According to DFT (r2SCAN), Zr2Pd3In (P-3m1, no. 164) has a ρλ figure of merit along the worst transport axis of 24.4 ×10⁻¹⁶ Ω m².

According to DFT (r2SCAN), Y3Pt2Ga7 (Cmmm, no. 65) has a ρλ figure of merit along the worst transport axis of 42.3 ×10⁻¹⁶ Ω m².

At the DFT (r2SCAN) level, V3Mo8 (C2/m, no. 12) shows a ρλ figure of merit along the worst transport axis of 9.00 ×10⁻¹⁶ Ω m².

At the DFT (r2SCAN) level, CuSbF6 (P-31c) shows a ρλ figure of merit along the worst transport axis of 337 ×10⁻¹⁶ Ω m².

According to DFT (r2SCAN), Sc2Pd2Ge (C2/c, no. 15) has a ρλ figure of merit along the worst transport axis of 35.5 ×10⁻¹⁶ Ω m².

At the DFT (r2SCAN) level, RhIr3 (I4/mmm, no. 139) shows a ρλ figure of merit along the worst transport axis of 4.97 ×10⁻¹⁶ Ω m².

According to DFT (r2SCAN), MgNiGa6 (R-3m, no. 166) has a ρλ figure of merit along the worst transport axis of 15.1 ×10⁻¹⁶ Ω m².

According to DFT (r2SCAN), Sr2InGa2 (P4/mbm) has a ρλ figure of merit along the worst transport axis of 39.0 ×10⁻¹⁶ Ω m².

At the DFT (r2SCAN) level, HfSnAs2 (P-6m2, no. 187) shows a ρλ figure of merit along the worst transport axis of 331 ×10⁻¹⁶ Ω m².

At the DFT (r2SCAN) level, Mn3Pt7 (C2/m, no. 12) shows a ρλ figure of merit along the worst transport axis of 20.0 ×10⁻¹⁶ Ω m².

According to DFT (r2SCAN), Sc4HfGa5 (P4/mmm) has a ρλ figure of merit along the worst transport axis of 25.6 ×10⁻¹⁶ Ω m².

At the DFT (r2SCAN) level, LaGaAl (P-6m2, no. 187) shows a ρλ figure of merit along the worst transport axis of 22.3 ×10⁻¹⁶ Ω m².

At the DFT (r2SCAN) level, VRh2Ir (Amm2, no. 38) shows a ρλ figure of merit along the worst transport axis of 11.9 ×10⁻¹⁶ Ω m².

At the DFT (r2SCAN) level, Y3Ni4Ge4 (Immm, no. 71) shows a ρλ figure of merit along the worst transport axis of 24.0 ×10⁻¹⁶ Ω m².

According to DFT (r2SCAN), MgNb4Ru5 (P4/mmm, no. 123) has a ρλ figure of merit along the worst transport axis of 65.9 ×10⁻¹⁶ Ω m² and a spin polarization of the current of -2 %.

At the r2SCAN+U level, Sr3Fe2TiO9 (P4/mmm, no. 123) shows a ρλ figure of merit along the worst transport axis of 140 ×10⁻¹⁶ Ω m² and a spin polarization of the current of 100 %.

According to DFT (r2SCAN), BaTiRhP2 (I-4m2, no. 119) has a ρλ figure of merit along the worst transport axis of 101 ×10⁻¹⁶ Ω m².

At the DFT (r2SCAN) level, Ce2CoGe (P2_1/m, no. 11) shows a ρλ figure of merit along the worst transport axis of 33.2 ×10⁻¹⁶ Ω m² and a spin polarization of the current of 24 %.

At the DFT (r2SCAN) level, Y3Pd4Sn4 (Immm, no. 71) shows a ρλ figure of merit along the worst transport axis of 23.7 ×10⁻¹⁶ Ω m².

At the DFT (r2SCAN) level, MgSi (P-1, no. 2) shows a ρλ figure of merit along the worst transport axis of 35.8 ×10⁻¹⁶ Ω m².

According to DFT (r2SCAN), SrIn2Al2 (I4/mmm, no. 139) has a ρλ figure of merit along the worst transport axis of 58.2 ×10⁻¹⁶ Ω m².

At the DFT (r2SCAN) level, Pd4AgSe (P21/m) shows a ρλ figure of merit along the worst transport axis of 26.3 ×10⁻¹⁶ Ω m².

According to DFT (r2SCAN), SrLaSi2 (Cmcm, no. 63) has a ρλ figure of merit along the worst transport axis of 59.6 ×10⁻¹⁶ Ω m².

At the DFT (r2SCAN) level, Nd3Zn11 (Immm) shows a ρλ figure of merit along the worst transport axis of 31.9 ×10⁻¹⁶ Ω m².

According to DFT (r2SCAN), Ca2MgRh2Sn3 (Cm, no. 8) has a ρλ figure of merit along the worst transport axis of 26.4 ×10⁻¹⁶ Ω m².

At the DFT (r2SCAN) level, Au4GaSn (Cmc2_1, no. 36) shows a ρλ figure of merit along the worst transport axis of 14.0 ×10⁻¹⁶ Ω m².

According to DFT (r2SCAN), Ir4PdB4 (P-1, no. 2) has a ρλ figure of merit along the worst transport axis of 31.7 ×10⁻¹⁶ Ω m².

At the DFT (r2SCAN) level, Ti2NiP5 (Pnma, no. 62) shows a ρλ figure of merit along the worst transport axis of 76.4 ×10⁻¹⁶ Ω m².

According to DFT (r2SCAN), Ba2PdAl3 (P63/mmc) has a ρλ figure of merit along the worst transport axis of 20.9 ×10⁻¹⁶ Ω m².

At the DFT (r2SCAN) level, Sc5Sn3S (P63/mcm) shows a ρλ figure of merit along the worst transport axis of 45.8 ×10⁻¹⁶ Ω m².

At the DFT (r2SCAN) level, Y3TiPt12 (P4/mmm, no. 123) shows a ρλ figure of merit along the worst transport axis of 26.1 ×10⁻¹⁶ Ω m².

At the DFT (r2SCAN) level, BaMgCu (P-62m, no. 189) shows a ρλ figure of merit along the worst transport axis of 26.1 ×10⁻¹⁶ Ω m².